| Crystal | Case | Theory | Remark | Average bond length of 3-fold coordinated N at the negative polar surface [angstrom] | Mean atoms-in-molecules (AIM) charge per N atom bonded to 3 cations at the negative (P−) polar face [e] | avg. NH–cation bond length (CN 3, negative polar face) [angstrom] | Mean q_Bader of NH bound to 3 cations (P− surface) [e] |
|---|---|---|---|---|---|---|---|
| a free-standing (0001) film of 6 cation layers cut from wurtzite (P63mc) GaN | 2×2 cell, with 3 × (NH2⁻ added on the positive face and H⁺ added on the negative face) per 35 Å² cell | r²SCAN+rVV10 | not checked against measurements | 1.88 | -1.60 | 1.96 | -1.10 |
| unsupported (0001) nanosheet of 6 cation layers taken from the wurtzite polymorph of AlN (P6_3mc) | (2×2) surface cell, NH2⁻ on the positive face and H⁺ on the negative face, 3 of each added per 33 Å² | r²SCAN+rVV10 | not checked against measurements | 1.81 | -2.36 | 1.90 | -1.63 |